* self-supporting (100)-cut sheet of orthorhombic HfO2 (polar space group Pmn2_1, No. 31) made up of 12 layers of cations, indexed with a = 3.4 Å, b = 5.1 Å, c = 3.8 Å, no adsorbates: r²SCAN+rVV10 (remark: not checked against measurements; the k-mesh can miss a band edge) mean electron affinity χ of the two faces, referenced to the bulk conduction band minimum 1.46 eV
* vacuum-separated ZrO2 (011) slab containing 8 cation planes and constructed from the non-centrosymmetric orthorhombic structure (space group Pca2_1), polarization along c, 1 NH2⁻ adsorbed on the positive surface and 1 H⁺ on the negative surface per 38 Å² cell: r²SCAN+rVV10 (remark: not checked against measurements; sensitive to the arrangement of H; the k-mesh can miss a band edge) electron affinity χ of the positively poled surface, referenced to the bulk conduction band minimum 2.58 eV, electron affinity from the bulk CBM at the negative polar surface 1.74 eV
* a free-standing (001) film of 6 cation layers cut from monoclinic (P21/c) Hf0.5Zr0.5O2, Hf and Zr in alternate planes, with 2 × (O replaced by 2 F) on each face per 27 Å² cell: HSE06 on r²SCAN+rVV10 geometries (remark: not checked against measurements; the k-mesh can miss a band edge) mean electron affinity χ of the two faces, referenced to the bulk conduction band minimum 4.86 eV